DFT results

Task: estimate the the learned potential PET-MAD, at its own relaxed structure and not DFT's result for Cd2InAlS4 in I-42m.
Answer: MLIP-relaxed volume 24.25 Å3/atom, E<sub>f</sub> (MLIP energies, MLIP-relaxed geometries) -0.805 eV/atom and machine-learned force field energy above the hull of competing phases at MLFF-optimised geometries 92 meV/atom

Q: What does the learned potential PET-MAD, at its own relaxed structure and not DFT's give for Be3B in Pm-3n?
A: The MLIP-relaxed volume is 6.89 Å3/atom, the E<sub>f</sub> (MLIP energies, MLIP-relaxed geometries) is 0.149 eV/atom and the machine-learned force field energy above the hull of competing phases at MLFF-optimised geometries is 179 meV/atom.

Q: What does the learned potential PET-MAD, at its own relaxed structure and not DFT's give for La<sub>2</sub>Rh<sub>3</sub>Zn in R-3m?
A: The MLIP-relaxed volume is 18.91 Å3/atom, the E<sub>f</sub> (MLIP energies, MLIP-relaxed geometries) is -0.744 eV/atom and the machine-learned force field energy above the hull of competing phases at MLFF-optimised geometries is -20 meV/atom.

Q: What does the learned potential PET-MAD, at its own relaxed structure and not DFT's give for InNb<sub>2</sub>O<sub>2</sub>I<sub>4</sub> in Pmm2?
A: The MLIP-relaxed volume is 28.86 Å3/atom, the E<sub>f</sub> (MLIP energies, MLIP-relaxed geometries) is -1.223 eV/atom and the machine-learned force field energy above the hull of competing phases at MLFF-optimised geometries is 136 meV/atom.

Q: What does the learned potential PET-MAD, at its own relaxed structure and not DFT's give for Li4BN5 in P4/mmm?
A: The MLIP-relaxed volume is 12.32 Å3/atom, the E<sub>f</sub> (MLIP energies, MLIP-relaxed geometries) is -0.635 eV/atom and the machine-learned force field energy above the hull of competing phases at MLFF-optimised geometries is 43 meV/atom.

Q: What does the learned potential PET-MAD, at its own relaxed structure and not DFT's give for TaReP in P-62m?
A: The MLIP-relaxed volume is 14.50 Å3/atom, the E<sub>f</sub> (MLIP energies, MLIP-relaxed geometries) is -0.528 eV/atom and the machine-learned force field energy above the hull of competing phases at MLFF-optimised geometries is 149 meV/atom.

Task: estimate the the learned potential PET-MAD, at its own relaxed structure and not DFT's result for Ca<sub>6</sub>Ga<sub>7</sub>As<sub>3</sub> in R3m.
Answer: MLIP-relaxed volume 22.79 Å3/atom, E<sub>f</sub> (MLIP energies, MLIP-relaxed geometries) -0.798 eV/atom and machine-learned force field energy above the hull of competing phases at MLFF-optimised geometries 66 meV/atom

Task: estimate the the learned potential PET-MAD, at its own relaxed structure and not DFT's result for PtAlSi in F-43m.
Answer: MLIP-relaxed volume 16.39 Å3/atom, E<sub>f</sub> (MLIP energies, MLIP-relaxed geometries) -0.803 eV/atom and machine-learned force field energy above the hull of competing phases at MLFF-optimised geometries -45 meV/atom

Task: estimate the the learned potential PET-MAD, at its own relaxed structure and not DFT's result for Nb<sub>12</sub>SnGe<sub>2</sub>Te in Fm-3.
Answer: MLIP-relaxed volume 17.85 Å3/atom, E<sub>f</sub> (MLIP energies, MLIP-relaxed geometries) -0.295 eV/atom and machine-learned force field energy above the hull of competing phases at MLFF-optimised geometries 23 meV/atom

Task: estimate the the learned potential PET-MAD, at its own relaxed structure and not DFT's result for Lu2IrTe in R-3m.
Answer: MLIP-relaxed volume 24.85 Å3/atom, E<sub>f</sub> (MLIP energies, MLIP-relaxed geometries) -1.088 eV/atom and machine-learned force field energy above the hull of competing phases at MLFF-optimised geometries 122 meV/atom

Task: estimate the the learned potential PET-MAD, at its own relaxed structure and not DFT's result for Pd<sub>2</sub>Bi<sub>2</sub>Sb in R3m.
Answer: MLIP-relaxed volume 24.37 Å3/atom, E<sub>f</sub> (MLIP energies, MLIP-relaxed geometries) -0.261 eV/atom and machine-learned force field energy above the hull of competing phases at MLFF-optimised geometries 36 meV/atom

Q: What does the learned potential PET-MAD, at its own relaxed structure and not DFT's give for Ti<sub>2</sub>TaAu in P4/mmm?
A: The MLIP-relaxed volume is 16.94 Å3/atom, the E<sub>f</sub> (MLIP energies, MLIP-relaxed geometries) is -0.256 eV/atom and the machine-learned force field energy above the hull of competing phases at MLFF-optimised geometries is 52 meV/atom.

Task: estimate the the learned potential PET-MAD, at its own relaxed structure and not DFT's result for Ba<sub>2</sub>Pd<sub>2</sub>Ag in Immm.
Answer: MLIP-relaxed volume 26.31 Å3/atom, E<sub>f</sub> (MLIP energies, MLIP-relaxed geometries) -0.575 eV/atom and machine-learned force field energy above the hull of competing phases at MLFF-optimised geometries -17 meV/atom

Task: estimate the the learned potential PET-MAD, at its own relaxed structure and not DFT's result for WIrBeB in Amm2.
Answer: MLIP-relaxed volume 10.57 Å3/atom, E<sub>f</sub> (MLIP energies, MLIP-relaxed geometries) -0.261 eV/atom and machine-learned force field energy above the hull of competing phases at MLFF-optimised geometries 226 meV/atom

Task: estimate the the learned potential PET-MAD, at its own relaxed structure and not DFT's result for BaPdBi in P2<sub>1</sub>3.
Answer: MLIP-relaxed volume 31.92 Å3/atom, E<sub>f</sub> (MLIP energies, MLIP-relaxed geometries) -0.818 eV/atom and machine-learned force field energy above the hull of competing phases at MLFF-optimised geometries 35 meV/atom

Q: What does the learned potential PET-MAD, at its own relaxed structure and not DFT's give for ThTaC<sub>2</sub> in R-3m?
A: The MLIP-relaxed volume is 14.26 Å3/atom, the E<sub>f</sub> (MLIP energies, MLIP-relaxed geometries) is -0.470 eV/atom and the machine-learned force field energy above the hull of competing phases at MLFF-optimised geometries is 113 meV/atom.

Q: What does the learned potential PET-MAD, at its own relaxed structure and not DFT's give for BaMo<sub>3</sub>As<sub>3</sub> in P6<sub>3</sub>/m?
A: The MLIP-relaxed volume is 22.71 Å3/atom, the E<sub>f</sub> (MLIP energies, MLIP-relaxed geometries) is -0.593 eV/atom and the machine-learned force field energy above the hull of competing phases at MLFF-optimised geometries is -9 meV/atom.

Task: estimate the the learned potential PET-OMATPES, at its own relaxed structure and not DFT's result for Nb<sub>2</sub>VB<sub>4</sub>C in R-3m.
Answer: MLIP-relaxed volume 9.27 Å3/atom, E<sub>f</sub> (MLIP energies, MLIP-relaxed geometries) -0.684 eV/atom and machine-learned force field energy above the hull of competing phases at MLFF-optimised geometries 33 meV/atom

Task: estimate the the learned potential PET-MAD, at its own relaxed structure and not DFT's result for Sr2Pd2I in R-3m.
Answer: MLIP-relaxed volume 30.99 Å3/atom, E<sub>f</sub> (MLIP energies, MLIP-relaxed geometries) -0.957 eV/atom and machine-learned force field energy above the hull of competing phases at MLFF-optimised geometries 127 meV/atom

Task: estimate the the learned potential PET-MAD, at its own relaxed structure and not DFT's result for TcGe in P2<sub>1</sub>3.
Answer: MLIP-relaxed volume 14.71 Å3/atom, E<sub>f</sub> (MLIP energies, MLIP-relaxed geometries) -0.139 eV/atom and machine-learned force field energy above the hull of competing phases at MLFF-optimised geometries 43 meV/atom

Task: estimate the the learned potential PET-MAD, at its own relaxed structure and not DFT's result for Rb2ThTe3 in Cmc21.
Answer: MLIP-relaxed volume 48.25 Å3/atom, E<sub>f</sub> (MLIP energies, MLIP-relaxed geometries) -1.359 eV/atom and machine-learned force field energy above the hull of competing phases at MLFF-optimised geometries 151 meV/atom

Task: estimate the the learned potential PET-MAD, at its own relaxed structure and not DFT's result for CaPdAsP in Ama2.
Answer: MLIP-relaxed volume 21.01 Å3/atom, E<sub>f</sub> (MLIP energies, MLIP-relaxed geometries) -0.857 eV/atom and machine-learned force field energy above the hull of competing phases at MLFF-optimised geometries 55 meV/atom

Task: estimate the the learned potential PET-MAD, at its own relaxed structure and not DFT's result for RaIrSb in P2<sub>1</sub>3.
Answer: MLIP-relaxed volume 31.42 Å3/atom and E<sub>f</sub> (MLIP energies, MLIP-relaxed geometries) -0.623 eV/atom

Task: estimate the the learned potential PET-MAD, at its own relaxed structure and not DFT's result for LiBS4 in I-4c2.
Answer: MLIP-relaxed volume 19.05 Å3/atom, E<sub>f</sub> (MLIP energies, MLIP-relaxed geometries) -0.478 eV/atom and machine-learned force field energy above the hull of competing phases at MLFF-optimised geometries 147 meV/atom

Task: estimate the the learned potential PET-OMATPES, at its own relaxed structure and not DFT's result for ZrCrB<sub>4</sub> in Cmmm.
Answer: MLIP-relaxed volume 9.02 Å3/atom, E<sub>f</sub> (MLIP energies, MLIP-relaxed geometries) -0.750 eV/atom and machine-learned force field energy above the hull of competing phases at MLFF-optimised geometries -5 meV/atom

Q: What does the learned potential PET-MAD, at its own relaxed structure and not DFT's give for LuIrB in Pnma?
A: The MLIP-relaxed volume is 15.41 Å3/atom, the E<sub>f</sub> (MLIP energies, MLIP-relaxed geometries) is -0.776 eV/atom and the machine-learned force field energy above the hull of competing phases at MLFF-optimised geometries is 87 meV/atom.

Task: estimate the the learned potential PET-MAD, at its own relaxed structure and not DFT's result for Th<sub>3</sub>Ru<sub>3</sub>B<sub>2</sub>H in P-62m.
Answer: MLIP-relaxed volume 17.59 Å3/atom, E<sub>f</sub> (MLIP energies, MLIP-relaxed geometries) -0.368 eV/atom and machine-learned force field energy above the hull of competing phases at MLFF-optimised geometries 244 meV/atom